crystal, symmetry, case, functional, result
Ga3AlN3Sb, No. 156, -, DFT-LDA, volume 14.7 Å^3/atom
hcp cobalt, -, +2% biaxial strain in the (0001) plane, MEAM (force field), "strain-induced change in total energy 9.612 meV per atom; average in-plane normal stress (+ tensile, − compressive) 6.692 GPa"